Computed values

compound & system & method & remark & ¹⁷O NMR quadrupolar coupling parameter C_Q [MHz] \\
\hline
amorphous InGaZnO4 of low density (5.24 g/cm³) & O atom (bonded to 2 In and 1 Zn; 3.50 Å from the defect) at an O vacancy holding two H (charge 0; as two H on metals; the missing O was bonded to 2 In and 2 Zn; nearest metals In at 1.9 Å, In at 2.2 Å, Zn at 2.3 Å, Zn at 2.3 Å and Ga at 3.4 Å) & LAK on r2SCAN geometries & such values missed their lab check; a learned potential made the glass & 4.93 \\